Calculated properties

[r2SCAN] PdTiGe in Pnma, orthorhombic: imaginary part of the interband dielectric function at 0.5 eV = 44, imaginary part of the interband dielectric function at 0.75 eV = 42, imaginary part of the interband dielectric function at 1 eV = 42, imaginary part of the interband dielectric function at 1.25 eV = 40, imaginary part of the interband dielectric function at 1.5 eV = 36, imaginary part of the interband dielectric function at 2 eV = 24
[r2SCAN] ordered Sr0.25Ca0.75Al2 in R3m, rhombohedral: imaginary part of the interband dielectric function at 0.5 eV = 62, imaginary part of the interband dielectric function at 0.75 eV = 37, imaginary part of the interband dielectric function at 1 eV = 29, imaginary part of the interband dielectric function at 1.25 eV = 19, imaginary part of the interband dielectric function at 1.5 eV = 19, imaginary part of the interband dielectric function at 2 eV = 14
[r2SCAN] Sc8P3Te4S in R-3m, rhombohedral: imaginary part of the interband dielectric function at 0.5 eV = 27, imaginary part of the interband dielectric function at 0.75 eV = 9.1, imaginary part of the interband dielectric function at 1 eV = 3.8, imaginary part of the interband dielectric function at 1.25 eV = 4.8, imaginary part of the interband dielectric function at 1.5 eV = 6.9, imaginary part of the interband dielectric function at 2 eV = 10
[r2SCAN] Ni3W in Pmmn, orthorhombic: imaginary part of the interband dielectric function at 3 eV = 31, imaginary part of the interband dielectric function at 5 eV = 10
[r2SCAN] Pt2NiMg4 in R-3m, rhombohedral: imaginary part of the interband dielectric function at 0.5 eV = 74, imaginary part of the interband dielectric function at 0.75 eV = 69, imaginary part of the interband dielectric function at 1 eV = 38, imaginary part of the interband dielectric function at 1.25 eV = 28, imaginary part of the interband dielectric function at 1.5 eV = 25, imaginary part of the interband dielectric function at 2 eV = 12
[r2SCAN] Al3Cu2Mn in P4/mmm, tetragonal: imaginary part of the interband dielectric function at 0.5 eV = 55, imaginary part of the interband dielectric function at 0.75 eV = 49, imaginary part of the interband dielectric function at 1 eV = 31, imaginary part of the interband dielectric function at 1.25 eV = 35, imaginary part of the interband dielectric function at 1.5 eV = 34, imaginary part of the interband dielectric function at 2 eV = 25
[r2SCAN] Al4Pt4Ca3 in I-43m, cubic: imaginary part of the interband dielectric function at 0.5 eV = 87, imaginary part of the interband dielectric function at 0.75 eV = 67, imaginary part of the interband dielectric function at 1 eV = 33, imaginary part of the interband dielectric function at 1.25 eV = 24, imaginary part of the interband dielectric function at 1.5 eV = 19, imaginary part of the interband dielectric function at 2 eV = 18
[r2SCAN] La2RhAgZn4 in Amm2: imaginary part of the interband dielectric function at 3 eV = 12, imaginary part of the interband dielectric function at 5 eV = 6.4
[r2SCAN] LuPd3 in Pm-3m: imaginary part of the interband dielectric function at 0.5 eV = 3.3, imaginary part of the interband dielectric function at 0.75 eV = 8.5, imaginary part of the interband dielectric function at 1 eV = 11, imaginary part of the interband dielectric function at 1.25 eV = 4.2, imaginary part of the interband dielectric function at 1.5 eV = 9.1, imaginary part of the interband dielectric function at 2 eV = 11
[r2SCAN] Ni20Sc3P6 in Fm-3m, cubic: imaginary part of the interband dielectric function at 0.5 eV = 43, imaginary part of the interband dielectric function at 0.75 eV = 48, imaginary part of the interband dielectric function at 1 eV = 46, imaginary part of the interband dielectric function at 1.25 eV = 39, imaginary part of the interband dielectric function at 1.5 eV = 23, imaginary part of the interband dielectric function at 2 eV = 20
[r2SCAN] Cu3ZrSe4 in P-43m: imaginary part of the interband dielectric function at 3 eV = 3.2, imaginary part of the interband dielectric function at 5 eV = 5.9
[r2SCAN] IrHf2 in I4/mcm, tetragonal: imaginary part of the interband dielectric function at 3 eV = 13, imaginary part of the interband dielectric function at 5 eV = 9.9
[r2SCAN] Al2ZnAg in P4mm, tetragonal: imaginary part of the interband dielectric function at 0.5 eV = 138, imaginary part of the interband dielectric function at 0.75 eV = 57, imaginary part of the interband dielectric function at 1 eV = 24, imaginary part of the interband dielectric function at 1.25 eV = 15, imaginary part of the interband dielectric function at 1.5 eV = 20, imaginary part of the interband dielectric function at 2 eV = 28
[r2SCAN] Y2C in Fd-3m: imaginary part of the interband dielectric function at 0.5 eV = 14, imaginary part of the interband dielectric function at 0.75 eV = 20, imaginary part of the interband dielectric function at 1 eV = 14, imaginary part of the interband dielectric function at 1.25 eV = 8.4, imaginary part of the interband dielectric function at 1.5 eV = 8.9, imaginary part of the interband dielectric function at 2 eV = 11
[r2SCAN+rVV10] Sn2BiLiSe4 in P2/m, monoclinic: imaginary part of the interband dielectric function at 0.5 eV = 8.8, imaginary part of the interband dielectric function at 0.75 eV = 12, imaginary part of the interband dielectric function at 1 eV = 18, imaginary part of the interband dielectric function at 1.25 eV = 22, imaginary part of the interband dielectric function at 1.5 eV = 28, imaginary part of the interband dielectric function at 2 eV = 29
[r2SCAN+rVV10] PdSb3 in Im-3, cubic: imaginary part of the interband dielectric function at 0.5 eV = 66, imaginary part of the interband dielectric function at 0.75 eV = 27, imaginary part of the interband dielectric function at 1 eV = 21, imaginary part of the interband dielectric function at 1.25 eV = 28, imaginary part of the interband dielectric function at 1.5 eV = 28, imaginary part of the interband dielectric function at 2 eV = 27
[r2SCAN] GaZn2RhBa in P4/mmm, tetragonal: imaginary part of the interband dielectric function at 3 eV = 16, imaginary part of the interband dielectric function at 5 eV = 6.9
[r2SCAN] Sc8P3Se4S in R-3m, rhombohedral: imaginary part of the interband dielectric function at 0.5 eV = 19, imaginary part of the interband dielectric function at 0.75 eV = 4.7, imaginary part of the interband dielectric function at 1 eV = 3.3, imaginary part of the interband dielectric function at 1.25 eV = 12, imaginary part of the interband dielectric function at 1.5 eV = 6.4, imaginary part of the interband dielectric function at 2 eV = 4.5
[r2SCAN] Ba2Pd5As4 in Fmmm: imaginary part of the interband dielectric function at 3 eV = 7.8, imaginary part of the interband dielectric function at 5 eV = 7.0
[r2SCAN] Na2Tl in C2221: imaginary part of the interband dielectric function at 3 eV = 5.3, imaginary part of the interband dielectric function at 5 eV = 1.1
[r2SCAN] Mn2WAl in Fm-3m: imaginary part of the interband dielectric function at 0.5 eV = 21, imaginary part of the interband dielectric function at 0.75 eV = 25, imaginary part of the interband dielectric function at 1 eV = 24, imaginary part of the interband dielectric function at 1.25 eV = 25, imaginary part of the interband dielectric function at 1.5 eV = 21, imaginary part of the interband dielectric function at 2 eV = 19
[r2SCAN] GaRuCa4 in C2/c, monoclinic: imaginary part of the interband dielectric function at 3 eV = 7.8, imaginary part of the interband dielectric function at 5 eV = 3.9
[r2SCAN] AuPtZr in Cmcm, orthorhombic: imaginary part of the interband dielectric function at 0.5 eV = 2.7, imaginary part of the interband dielectric function at 0.75 eV = 1.7, imaginary part of the interband dielectric function at 1 eV = 4.3, imaginary part of the interband dielectric function at 1.25 eV = 8.5, imaginary part of the interband dielectric function at 1.5 eV = 14, imaginary part of the interband dielectric function at 2 eV = 12
[r2SCAN] CuMn2Ti3 in P4/mmm, tetragonal: imaginary part of the interband dielectric function at 3 eV = 16, imaginary part of the interband dielectric function at 5 eV = 9.5
[r2SCAN] Pt2Y3Si4 in C2/m, monoclinic: imaginary part of the interband dielectric function at 3 eV = 9.3, imaginary part of the interband dielectric function at 5 eV = 9.5
[r2SCAN] Zn2Pd2Y in P21/m, monoclinic: imaginary part of the interband dielectric function at 3 eV = 9.8, imaginary part of the interband dielectric function at 5 eV = 6.4
[r2SCAN] IrZn2BiO8 in Cmmm, orthorhombic: imaginary part of the interband dielectric function at 0.5 eV = 5.4, imaginary part of the interband dielectric function at 0.75 eV = 6.1, imaginary part of the interband dielectric function at 1 eV = 15, imaginary part of the interband dielectric function at 1.25 eV = 13, imaginary part of the interband dielectric function at 1.5 eV = 9.7, imaginary part of the interband dielectric function at 2 eV = 8.8
[r2SCAN] Au2Cu2Sb in P4/mbm, tetragonal: imaginary part of the interband dielectric function at 0.5 eV = 47, imaginary part of the interband dielectric function at 0.75 eV = 52, imaginary part of the interband dielectric function at 1 eV = 57, imaginary part of the interband dielectric function at 1.25 eV = 50, imaginary part of the interband dielectric function at 1.5 eV = 36, imaginary part of the interband dielectric function at 2 eV = 20
[r2SCAN] Ga5Ag2Mg in Pbam, orthorhombic: imaginary part of the interband dielectric function at 3 eV = 10, imaginary part of the interband dielectric function at 5 eV = 2.4
[r2SCAN] Y2PdZn16 in R3m: imaginary part of the interband dielectric function at 0.5 eV = 141, imaginary part of the interband dielectric function at 0.75 eV = 64, imaginary part of the interband dielectric function at 1 eV = 41, imaginary part of the interband dielectric function at 1.25 eV = 29, imaginary part of the interband dielectric function at 1.5 eV = 25, imaginary part of the interband dielectric function at 2 eV = 18
[r2SCAN] NiGdBC in P4/nmm, tetragonal: imaginary part of the interband dielectric function at 0.5 eV = 13, imaginary part of the interband dielectric function at 0.75 eV = 19, imaginary part of the interband dielectric function at 1 eV = 22, imaginary part of the interband dielectric function at 1.25 eV = 24, imaginary part of the interband dielectric function at 1.5 eV = 19, imaginary part of the interband dielectric function at 2 eV = 19
[r2SCAN] Ca2Au3Ga2 in C2/m: imaginary part of the interband dielectric function at 0.5 eV = 71, imaginary part of the interband dielectric function at 0.75 eV = 46, imaginary part of the interband dielectric function at 1 eV = 27, imaginary part of the interband dielectric function at 1.25 eV = 27, imaginary part of the interband dielectric function at 1.5 eV = 27, imaginary part of the interband dielectric function at 2 eV = 18